formula & space group & case & functional & remark & result \\
\hline
Hf4 S5 Se5 Zr1 & Cm & atomically thin sheet, 2 monolayers & HSE06+D3 & - & avg. NN distance r$_{NN}$ 2.577 angstrom; geometric thickness (center to center of the outermost atoms) 9.214 angstrom; average interlayer spacing 6.194 angstrom \\
CeZn5 & P6/mmm & - & r2SCAN meta-GGA & - & N(E) within ~0.4 eV of E$_F$ 0.841 states/eV per atom; highest spin moment of any atom 0.948 Bohr magnetons \\
Ni3 O6 Tl1 & C2/m & (010) facet, film 16.9 angstroms in thickness & DFT (PBEsol) & - & total magnetic moment per atom 0.02 μB/atom \\
Au6GeBi2 & P-3m1 & - & DFT (PBEsol) & - & a-axis lattice constant 6.002 angstrom; c-axis length 5.816 angstrom; ρ$_{calc}$ 15.31 g cm⁻³; avg. NN distance r$_{NN}$ 2.716 angstrom; shortest interatomic distance 2.599 angstrom \\
Ba2 F1 N1 & R$\bar{3}$m & (10$\bar{1}$0) facet, film 8.0 angstroms in thickness & DFT (PBEsol) & - & surface energy σ 0.67 J m⁻² \\
Al5NAs3Sb & P1 & Bi substituting for Sb, 1 in 4 & DFT (PBEsol) & - & a-axis lattice constant 3.872 angstrom; cell parameter along the b axis 5.418 angstrom; c-axis length 10.41 angstrom; average bond length at the dopant site (4 nearest neighbors) 2.685 angstrom; lattice volume change on a per-atom basis 0.346 % \\
Mg2YAu2 & I4/mmm & (100) surface, 8.1 Å film & HSE06 hybrid DFT & - & electron work function 3.63 eV \\
chalcopyrite MgSiP2 & I-42d & Y substituting for Mg, 1 in 10 & DFT (PBEsol) & doubtful & total magnetization of the cell 0.304 Bohr magnetons; highest spin moment of any atom 0.046 Bohr magnetons \\